Simulation summary

* Dy2CdGe2 (P4/mbm): HSE06 hybrid DFT σ/τ at zero doping and T = 300 K 200 ×10¹⁸ per Ω m s, σ/τ at zero doping and T = 600 K 200 ×10¹⁸ per Ω m s, σ/τ at zero doping and T = 900 K 200 ×10¹⁸ per Ω m s
* NaLi3Si6 (Pnma, orthorhombic): HSE06 + spin-orbit coupling intrinsic c-axis conductivity per unit relaxation time (σ_c/τ) at T = 300 K 0.00033 ×10¹⁸ per Ω m s, intrinsic c-axis conductivity per unit relaxation time (σ_c/τ) at T = 600 K 0.081 ×10¹⁸ per Ω m s, intrinsic c-axis conductivity per unit relaxation time (σ_c/τ) at T = 900 K 0.61 ×10¹⁸ per Ω m s
* PtSi3P2 (P1): HSE06 + spin-orbit coupling undoped electrical conductivity over relaxation time along the best-conducting direction at 600 K 0.00039 ×10¹⁸ per Ω m s, undoped electrical conductivity over relaxation time along the best-conducting direction at 900 K 0.021 ×10¹⁸ per Ω m s, undoped electrical conductivity normalised by relaxation time τ (second principal axis, 600 K) 0.00032 ×10¹⁸ per Ω m s, undoped electrical conductivity normalised by relaxation time τ (second principal axis, 900 K) 0.016 ×10¹⁸ per Ω m s, electrical conductivity divided by relaxation time (undoped, third-best conducting axis, 600 K) 8.9e-05 ×10¹⁸ per Ω m s, electrical conductivity divided by relaxation time (undoped, third-best conducting axis, 900 K) 0.0060 ×10¹⁸ per Ω m s
* BaAuSe3 (P21/m, monoclinic): r²SCAN + spin-orbit coupling (remark: The undoped crystal's own electrons and holes change the coefficient by 10 μV/K or more up to 10²¹ per cm³ at 300 K, up to 10²¹ at 600 K and up to 10²¹ at 900 K, and the second set's often at heavier doping and lower temperature too. Those values, of which some even have their sign reversed, hang on the overlap, and on giving electrons and holes the same relaxation time. r2SCAN can close a real gap. HSE06 gives these bands no gap) electrical conductivity divided by relaxation time (undoped, third-best conducting axis, 300 K) 0.67 ×10¹⁸ per Ω m s, electrical conductivity divided by relaxation time (undoped, third-best conducting axis, 600 K) 0.68 ×10¹⁸ per Ω m s, electrical conductivity divided by relaxation time (undoped, third-best conducting axis, 900 K) 0.71 ×10¹⁸ per Ω m s
* Lu3BiO3 (C2/m, monoclinic): HSE06 + spin-orbit coupling electrical conductivity divided by relaxation time (undoped, third-best conducting axis, 300 K) 5.2e-05 ×10¹⁸ per Ω m s, electrical conductivity divided by relaxation time (undoped, third-best conducting axis, 600 K) 0.012 ×10¹⁸ per Ω m s, electrical conductivity divided by relaxation time (undoped, third-best conducting axis, 900 K) 0.076 ×10¹⁸ per Ω m s
* In2S3 (R-3c): HSE06 + spin-orbit coupling σ/τ at zero doping and T = 900 K 0.0021 ×10¹⁸ per Ω m s
* Hg3CdS4 (I-42m, tetragonal): r²SCAN + spin-orbit coupling (remark: The undoped crystal's own electrons and holes change the coefficient by 10 μV/K or more up to 10¹⁸ per cm³ at 300 K, up to 10¹⁹ at 600 K and up to 10²⁰ at 900 K, and the second set's often at heavier doping and lower temperature too. Those values, of which some even have their sign reversed, hang on the gap, and on giving electrons and holes the same relaxation time. r2SCAN usually makes a gap too narrow. HSE06 gives these bands a gap of 0.82 eV) σ/τ at zero doping and T = 300 K 0.035 ×10¹⁸ per Ω m s, σ/τ at zero doping and T = 600 K 0.50 ×10¹⁸ per Ω m s, σ/τ at zero doping and T = 900 K 1.5 ×10¹⁸ per Ω m s
* BaBi2Se4 (Cmcm, orthorhombic): HSE06 + spin-orbit coupling intrinsic c-axis conductivity per unit relaxation time (σ_c/τ) at T = 300 K 0.00060 ×10¹⁸ per Ω m s, intrinsic c-axis conductivity per unit relaxation time (σ_c/τ) at T = 600 K 0.089 ×10¹⁸ per Ω m s, intrinsic c-axis conductivity per unit relaxation time (σ_c/τ) at T = 900 K 0.56 ×10¹⁸ per Ω m s